First-principles data

| Crystal | Space group | Functional | Calculated E$_g$^dir [eV] | Calculated band gap with SOC [eV] | Calculated minimum direct band gap with spin-orbit coupling [eV] |
|---|---|---|---|---|---|
| Fr$_2$PtSe$_2$ | Immm, orthorhombic | hybrid DFT (HSE06) | 2.40 | 1.88 | 2.35 |